{"compound": "Y5LaAs6", "space_group": "#12", "method": "PET-OMAD-S (machine-learned potential)", "bulk modulus [GPa]": 71}
{"compound": "Ta2Ru5As", "space_group": "Pbam", "method": "GGA-PBEsol", "bulk modulus [GPa]": 282}
{"compound": "K2RbOCl", "space_group": "#127", "method": "MACE-MPA-0+D3(BJ) (machine-learned potential)", "bulk modulus [GPa]": 25}
{"compound": "LaAlGe2", "space_group": "P-3m1", "method": "r²SCAN", "bulk modulus [GPa]": 71}
{"compound": "Au3Te6Br2Cl", "space_group": "#1", "method": "r²SCAN+D3(BJ)", "bulk modulus [GPa]": 36}
{"compound": "AuTa4C2As", "space_group": "#187", "method": "PET-OMat-S (machine-learned potential)", "bulk modulus [GPa]": 206}
{"compound": "Sn8Pt5Pd", "space_group": "#10", "method": "MACE-MPA-0 (machine-learned potential)", "bulk modulus [GPa]": 98}
{"compound": "Hf5ZrCoIn2", "space_group": "Amm2", "method": "PET-OMat-S (machine-learned potential)", "bulk modulus [GPa]": 102}
{"compound": "ZnNiCoTi", "space_group": "#216", "method": "SevenNet-l3i5 (machine-learned potential)", "bulk modulus [GPa]": 171}
{"compound": "zirconium(IV) telluride", "space_group": "#12", "method": "r²SCAN", "bulk modulus [GPa]": 55}
{"compound": "La4N2O", "space_group": "#166", "method": "GGA-PBEsol", "bulk modulus [GPa]": 67}
{"compound": "Co3Fe3Mn", "space_group": "#160", "method": "MACE-MPA-0 (machine-learned potential)", "bulk modulus [GPa]": 127}
{"compound": "AlCoRuHf", "space_group": "#44", "method": "GGA-PBEsol", "bulk modulus [GPa]": 204}
{"compound": "MoNb3ZrHfN6", "space_group": "#38", "method": "PET-OMAD-S (machine-learned potential)", "bulk modulus [GPa]": 278}
{"compound": "TaTcIrAl", "space_group": "F-43m", "method": "PET-OMat-S (machine-learned potential)", "bulk modulus [GPa]": 243}
{"compound": "Zn3PtBa", "space_group": "#36", "method": "MACE-MPA-0 (machine-learned potential)", "bulk modulus [GPa]": 43}
{"compound": "VB3", "space_group": "#166", "method": "GGA-PBEsol", "bulk modulus [GPa]": 280}
{"compound": "MgCu2SnSe4", "space_group": "Pmn21", "method": "GGA-PBEsol", "bulk modulus [GPa]": 60}
{"compound": "Ti4Fe5Al", "space_group": "P4/mmm", "method": "GGA-PBEsol", "bulk modulus [GPa]": 207}
{"compound": "RhIrGe4", "space_group": "#141", "method": "GGA-PBEsol", "bulk modulus [GPa]": 148}
{"compound": "Cd4BeSeS4", "space_group": "#1", "method": "PET-OMAD-S+D3(BJ) (machine-learned potential)", "bulk modulus [GPa]": 68}
{"compound": "Bi2SSe2", "space_group": "C2/m", "method": "r²SCAN+D3(BJ)", "bulk modulus [GPa]": 34}
{"compound": "Au8TaSc", "space_group": "#83", "method": "HSE", "bulk modulus [GPa]": 160}
{"compound": "Al4MoNb3", "space_group": "#107", "method": "r²SCAN", "bulk modulus [GPa]": 145}